Computed values

Crystal & System & Theory & Remark & (+3/+2) charge transition level above the a-HfO$_{2}$ VBM [eV] \\
\hline
V_O with 2 added H near the a-HfO$_{2}$/a-Al$_{2}$O$_{3}$ interface & 0.1 Å into the amorphous Al2O3 from interface 1 & r2SCAN meta-GGA & one site in one model; one charge is only metastable; the passivant doesn't stay bonded at the defect; a nearby site is lower; a lower state of another sort isn't counted; the same calculation in HSE06 missed its lab check & -0.14 \\